Computed values

crystal, method, interfacial energy per unit area (γ_int) [J m-2]
Cu on GaP(110), r²SCAN, 1.10
CdS(0001)/CaSi interface, r²SCAN, -1.11
Ti on GaP(001), r²SCAN, -1.70
BP(110)/WSi₂ interface, r²SCAN, 2.35
AlSb(001)/PtSi interface, r²SCAN, 0.278
Hf on SiGe(001), r²SCAN, -1.05
Cd₂SeTe(001)/Y interface, r²SCAN, -3.37
InP(001)/PdCoO₂ interface, r²SCAN, -1.77
SiGe(110)/IrSi interface, r²SCAN, 1.14
ZnS(001)/VSi₂ interface, r²SCAN, 1.57
ZnS(110)/Sb interface, r²SCAN, 0.649
InGaP₂(110)/Y interface, r²SCAN, -3.72